Formula; Space group; System; Theory; Remark; Magnetic moment per atom [μ_B/atom]
YPt2Ni3; P6/mmm; -; r2SCAN; -; 0.33
GdCuGa3; I4mm; -; r2SCAN; -; 1.42
Pu4BiSb3; Pm-3m; -; PBEsol+SOC; -; 2.34
NpFe2Ge2; I4/mmm; (100) surface, 4.0 Å film; LDA; -; 0.21
CoPt2Ni3(010) surface; Cm; 6.6 Å thin film; HSE06; -; 1.03
RuIr4Co3(110) surface; P4/mmm; 9.3 Å thin film; N12; -; 0.49
Rh2Co3; R-3m; -; MS-PBEl; -; 1.45
NdN(110) surface; Fm-3m; 3.5 Å thin film; PBEsol+SOC; -; 1.48
NiGeO3(11-20) surface; R-3; 9.9 Å thin film; HSE06; -; 0.40
Gd2Ge2O7; C2/m; -; SCAN+rVV10; -; 1.27
RbMgMnCl6(100) surface; C2; 9.8 Å thin film; r2SCAN+rVV10; -; 0.44
MnPt3Cu(110) surface; Cmcm; 7.6 Å thin film; HSE12s; not the ground state; 1.02
LaCrAs2(11-20) surface; R-3m; 4.0 Å thin film; HSE06; -; 0.75
ordered MnAl1.5Ga1.5; C222; -; HISS; -; 0.94
AgMnSe2; P-3m1; (10-10) surface, 9.8 Å film; HSE06; -; 1.00
YFeF6; C2/m; two-dimensional (2D) nanosheet, 2L; r2SCAN+rVV10; -; 0.62
YScFe2CGe2(010) surface; Cm; 9.6 Å thin film; PBEsol; -; 0.13
Hf3MnN(110) surface; Cmcm; 12.4 Å thin film; HISS; -; 0.58
MgFe4Sn6(100) surface; I-42m; 9.8 Å thin film; optB88-vdW; -; 0.76
Hf4O; -; slab cut parallel to the (010) plane, about 14 Å thick, with titanium in place of the outermost hafnium; r2SCAN; -; 0.33
Fe6PtNi2; C2/m; -; PBEsol; -; 1.87
RuFe2Al3(110) surface; P4/mmm; 6.2 Å thin film; PBEsol; -; 0.61
TiNbO4(100) surface; Pmma; 7.8 Å thin film; PBEsol; -; 0.17
ZrV2SnSe8; C2; two-dimensional (2D) nanosheet, 2L; rMS-RPBEl; -; 0.17